Pd2In2Bi (P3m1) (on the lattice of Ni2In2Bi) was studied in DFT-PBE, where its average nearest-neighbor distance equals 2.731 angstrom and its average first-shell bond length around the Pd site equals 2.827 angstrom.
NaLiPd6 (C2/m) (+2% biaxial strain in the (001) plane, other dimensions held) was studied in DFT-r2SCAN, where its average nearest-neighbor distance equals 2.733 angstrom, its minimum first-shell coordination distance d_min of Li equals 2.708 angstrom and its largest Li–ligand distance in the first coordination shell equals 2.844 angstrom.
Within DFT-PBEsol, a sheet of MoTe₂ is found to have an average nearest-neighbor distance of 2.706 angstrom, a z_max − z_min of the atomic positions of 3.611 angstrom, an a-axis length of 3.491 angstrom and an average nearest-neighbor distance at the 3-coordinate Te site of 2.706 angstrom.
Within DFT-PBEsol, Sr₂HfZrO₆ (P4/mmm, no. 123) (constrained to the Sr₂HfTiO₆ lattice) is found to have an average nearest-neighbor distance of 2.163 angstrom and an average nearest-neighbor distance at the 6-coordinate Zr site of 2.005 angstrom.
Within DFT-PBEsol, Cu₂CdSnO₄ (P3̄m1, no. 164) (biaxially strained by +1.5% in the (0001) plane, cell otherwise fixed) is found to have an average nearest-neighbor distance of 1.909 angstrom, a minimum first-shell coordination distance d_min of O of 1.758 angstrom and a largest O–ligand distance in the first coordination shell of 1.855 angstrom.
Within DFT-PBE, MnCuTe₂ (P3̄m1, no. 164) (+1.5% shear, axes [112̄0] and [0001]) is found to have an average nearest-neighbor distance of 2.793 angstrom, a minimum first-shell coordination distance d_min of Cu of 2.784 angstrom and a largest Cu–ligand distance in the first coordination shell of 2.963 angstrom.
Within DFT-PBE, Au₃AgSn₄ (P2/m, no. 10) (constrained to the Au₃CuSn₄ lattice) is found to have an average nearest-neighbor distance of 2.807 angstrom and an average nearest-neighbor distance at the 8-coordinate Ag site of 2.854 angstrom.
Within DFT-PBEsol, calcite-type VBO₃ (biaxially strained by +2.4% in the (0001) plane, cell otherwise fixed) is found to have an average nearest-neighbor distance of 1.527 angstrom, a minimum first-shell coordination distance d_min of O of 1.396 angstrom and a largest O–ligand distance in the first coordination shell of 1.396 angstrom.
Within DFT-PBEsol, La2O2S (P-3m1) (on the lattice of Ho2O2S) is found to have an average nearest-neighbor distance of 2.364 angstrom and an average nearest-neighbor distance at the 4-coordinate La site of 2.273 angstrom.
A sheet of In3GaSe3S (-1.2% biaxial strain in its plane) was studied in DFT-PBE, where its average nearest-neighbor distance equals 2.551 angstrom, its z_max − z_min of the atomic positions equals 5.347 angstrom, its minimum first-shell coordination distance d_min of Ga equals 2.490 angstrom and its largest Ga–ligand distance in the first coordination shell equals 2.667 angstrom.
Al4HfZrC5 (R3m) (+1.6% biaxial strain in the (0001) plane, other dimensions held) was studied in DFT-PBE, where its average nearest-neighbor distance equals 2.112 angstrom, its minimum first-shell coordination distance d_min of Al equals 1.957 angstrom and its largest Al–ligand distance in the first coordination shell equals 2.190 angstrom.
TaNbCN (Pmm2, no. 25) (+2% [010] uniaxial strain, lateral dimensions fixed) was studied in DFT-PBE, where its average nearest-neighbor distance equals 2.252 angstrom, its minimum first-shell coordination distance d_min of N equals 2.236 angstrom and its largest N–ligand distance in the first coordination shell equals 2.289 angstrom.
α-Zn3P2 (P42/nmc) (+1.6% biaxial strain in the (001) plane, other dimensions held) was studied in DFT-PBE, where its average nearest-neighbor distance equals 2.381 angstrom, its minimum first-shell coordination distance d_min of Zn equals 2.353 angstrom and its largest Zn–ligand distance in the first coordination shell equals 2.666 angstrom.
Within PBE+D3(BJ), Mo₄S₄SeTe₃ (P3m1, no. 156) (+1.5% shear, axes [112̄0] and [11̄00]) is found to have an average nearest-neighbor distance of 2.515 angstrom, a minimum first-shell coordination distance d_min of Se of 2.531 angstrom and a largest Se–ligand distance in the first coordination shell of 2.542 angstrom.
IrPt (R-3m) (on the lattice of IrCo) was studied in DFT (LDA), where its average nearest-neighbor distance equals 2.548 angstrom and its average nearest-neighbor distance at the 12-coordinate Pt site equals 2.580 angstrom.
ZrTaSiGe (Pmmm, no. 47) (constrained to the TiTaSiGe lattice) was studied in DFT-PBE, where its average nearest-neighbor distance equals 2.607 angstrom and its average nearest-neighbor distance at the 4-coordinate Zr site equals 2.635 angstrom.